monoclinic ZrO2 (P21/c), Ge on Zr's site next to Sr on Zr's site, charge -1, spin 1/2, about C1 symmetry, nucleus: Sr with 7 O at 2.29 to 2.57 Å, part of the defect, 4.45 Å from the atom with the most spin by PBEsol on HSE06 geometries (remark: this charge is never the stable one; the isotropic part lacks core polarization) => isotropic ⁸⁷Sr hyperfine coupling constant -8.12 MHz, axial part (A∥ − A_iso)/2 of the ⁸⁷Sr hyperfine interaction -2.28 MHz
ordered Hf0.5Zr0.5O2 (Pc, no. 7), pair made of strontium at the hafnium position and hydrogen in an interstitial position, polar orthorhombic phase, Hf and Zr in alternate (001) planes, charge 0, spin 1/2, about C1 symmetry, nucleus: Sr with 8 O at 2.30 to 3.03 Å and 1 H at 2.81 Å, part of the defect, 2.32 Å from the atom with the most spin by PBEsol on HSE06 geometries (remark: this charge is never the stable one; the isotropic part lacks core polarization) => isotropic ⁸⁷Sr hyperfine coupling constant -15.1 MHz, axial part (A∥ − A_iso)/2 of the ⁸⁷Sr hyperfine interaction -7.25 MHz
tetragonal SrTiO3 (I4/mcm, no. 140), ruthenium at the titanium position, charge +2, spin 1, about C1 symmetry, nucleus: Sr with 12 O at 2.65 to 2.86 Å, 3.4 Å from the atom with the most spin by DD-PBE0 on HSE06 geometries (remark: some of the distortion may be the host's own; the isotropic part lacks core polarization) => isotropic ⁸⁷Sr hyperfine coupling constant -0.87 MHz, axial part (A∥ − A_iso)/2 of the ⁸⁷Sr hyperfine interaction -0.20 MHz